Formula  Symmetry  System  Method  Remark  Result
monoclinic ZrO2  P21/c  Nb on Zr's site next to Si on Zr's site, charge 0, spin 1/2, about C1 symmetry, nucleus: O with 1 Nb at 2.01 Å and 2 Zr at 2.09 to 2.13 Å, 2.01 Å from the atom with the most spin  r²SCAN on HSE06 geometries  in a test radical the isotropic part was over 25% off the all-electron value  a_iso(¹⁷O) -0.58 MHz; uniaxial hyperfine constant b of the oxygen-17 nucleus (A∥ = a + 2b) -4.63 MHz
sapphire (aluminum oxide)  -  pair made of Hf on the Al site and La on the Al site (Hf_{Al}–La_{Al}), charge 0, spin 1/2, about C3 symmetry, nucleus: O with 2 Al at 1.83 to 1.84 Å, 1 Hf at 2.11 Å and 1 La at 2.48 Å, 2.11 Å from the atom with the most spin, mean of 3 alike  PBEsol on HSE06 geometries  -  a_iso(¹⁷O) -0.46 MHz; uniaxial hyperfine constant b of the oxygen-17 nucleus (A∥ = a + 2b) -3.24 MHz; C_Q(¹⁷O) -3.32 MHz; integrated spin magnetization in the atom's Voronoi volume 0.049 electrons